DFT results

hybrid DFT (HSE06) gives the point defect V(O)⁰ (site 1 of 3) in Ca₂CoTeO₆ in P2₁/c, No. 14 (40-atom cell) a largest shift of a host atom of 0.180 Å.
DFT (PBEsol) gives a neutral Al vacancy (site 1 of 6) in Al3NAsSb in Cm (36-atom cell) a largest shift of a host atom of 0.440 Å.
hybrid DFT (HSE06) gives the point defect Hᵢ⁰ in Ba₂CoSi₂O₇ in C2/c, No. 15 (24-atom cell) a largest shift of a host atom of 1.135 Å.
DFT (PBEsol) gives the point defect Oᵢ⁰ in AcZnPO in R3̄m, No. 166 (32-atom cell) a largest shift of a host atom of 0.345 Å.